Computed values

r2SCAN+rVV10 predicts that the (101̄1) surface of Mn₃Cr₂Te₈ (P3̄m1, trigonal) (2 Te termination above MnCr) has an E_vac − EF of 5.1 eV.
r²SCAN gives the (1 1 1) surface of L21 Fe₂MnSi (Fe termination above Si) an E_vac − EF of 3.5 eV.
r²SCAN gives the (0 0 1) surface of Ba₆Ga₂O (P2₁/c, monoclinic) (half a layer of O termination above 2 Ba) an E_vac − EF of 2.2 eV.
r²SCAN predicts that the (130) surface of Fe5Co (Cmmm) (ending in half a plane of Fe over Fe2Co) has an E_vac − EF of 3.9 eV.
r²SCAN gives the (0 0 1) surface of Ni₅Si (Cmmm, orthorhombic) (Ni₂Si termination above 3 Ni) an E_vac − EF of 4.8 eV.
r²SCAN predicts that the (0001) surface of Sc₂Fe₃Al (P6₃/mmc, hexagonal) (Al termination above Sc) has an E_vac − EF of 3.9 eV.
r²SCAN gives the (1 0 0) surface of NbRhSi (Pnma, orthorhombic) (Rh termination above Si) an E_vac − EF of 4.8 eV.
r²SCAN gives the (0001) surface of Ca₂Pd₃Al (R3̄m, rhombohedral) (Al termination above Ca) an E_vac − EF of 3.3 eV.
r²SCAN gives the (1 0 1) surface of ZrV₂Ga₄ (I4/mmm, tetragonal) (2 Ga termination above V) an E_vac − EF of 4.6 eV.
r²SCAN predicts that the (1 0 0) surface of Dy₂Mo₃Si₄ (P2₁/c, monoclinic) (Si termination above Dy) has an E_vac − EF of 4.2 eV.
In the lab, Mg (P63/mmc) shows a work function of 3.7 eV (approximate value). r²SCAN predicts that the (1 1 0) surface of magnesium (I4/mmm, tetragonal) (Mg termination above Mg) has an E_vac − EF of 3.8 eV.
r²SCAN gives the (001) surface of Zn2GeAs3 (Cc) (ending in 3 As over Zn2Ge) an E_vac − EF of 4.9 eV.
r2SCAN+rVV10 gives the (100) surface of Sn4TeSe3 (Pm) (ending in Sn over 2 Se, Sn and Sn) an E_vac − EF of 4.0 eV.
r²SCAN predicts that the (1 0 0) surface of carrollite (copper cobalt sulfide) (2 S termination above 2 Co) has an E_vac − EF of 5.8 eV.
In the lab, W2C (phase not stated) shows a work function of 4.58 eV (Richardson value, A = 190 A/cm2K2, thermionic emission). r²SCAN gives the (0 1 0) surface of ditungsten carbide (Pbcn, orthorhombic) (W₂C termination above W₂C) an E_vac − EF of 4.7 eV.
r²SCAN gives the (1 0 0) surface of L21 Au₂ZrIn (half a layer of Au termination above ZrIn) an E_vac − EF of 4.5 eV.
r²SCAN predicts that the (112̄1) surface of HoIrIn (P6̄2m, hexagonal) (2 Ir termination above 2 Ho) has an E_vac − EF of 3.8 eV.
r²SCAN predicts that the (001) surface of Y2NbRu2 (Immm) (ending in Y over NbRu2) has an E_vac − EF of 2.3 eV.
r²SCAN predicts that the (1 0 1) surface of ErPtAl (Pnma, orthorhombic) (ErPt termination above Er) has an E_vac − EF of 3.2 eV.
r²SCAN gives the (2 0 1̄) surface of Sc₂NiGeSi (C2/m, monoclinic) (Sc termination above Si) an E_vac − EF of 3.2 eV.
r²SCAN predicts that the (0001) surface of HfZrCN (R3m) (ending in half a plane of N over Hf) has an E_vac − EF of 5.0 eV.
r²SCAN predicts that the (2 1 0) surface of gersdorffite-P213 (nickel arsenic sulfide) (2 As termination above 2 Ni) has an E_vac − EF of 5.0 eV.
r²SCAN predicts that the (0 0 1) surface of Y₂PdGa (P2₁/m, monoclinic) (Y termination above Ga) has an E_vac − EF of 2.6 eV.
r²SCAN gives the (0 1 0) surface of Cu₂GaSe₂S (Cc, monoclinic) (CuSe termination above CuSe) an E_vac − EF of 5.6 eV.
r²SCAN gives the (0001) surface of MoRu₃ (P6̄m2, hexagonal) (Ru termination above Ru and Mo) an E_vac − EF of 4.8 eV.
r²SCAN gives the (1 1 0) surface of LaRu₄P₁₂ (Im3̄, cubic) (2 P termination above Ru₂P₂) an E_vac − EF of 4.8 eV.
r²SCAN gives the (1 1 1) surface of BaSrMg₂ (Fm3̄m, cubic) (Mg termination above Sr) an E_vac − EF of 2.9 eV.
r²SCAN predicts that the (101̄0) surface of ErMgPd (P6̄2m, hexagonal) (Er termination above Pd) has an E_vac − EF of 3.2 eV.
r²SCAN predicts that the (0001) surface of TbCo3B2 (P6/mmm) (ending in TbB2 over 3 Co) has an E_vac − EF of 2.9 eV.
r²SCAN gives the (101) surface of La5Si3O (I4/mcm) (ending in Si over La) an E_vac − EF of 3.0 eV.
r²SCAN gives the (011̄2) surface of VCo₂Ni (R3̄m, rhombohedral) (VCo termination above 2 Ni) an E_vac − EF of 4.7 eV.
r²SCAN predicts that the (101̄1) surface of CaMg₂Ni₉ (R3̄m, rhombohedral) (Ca termination above Ni) has an E_vac − EF of 2.9 eV.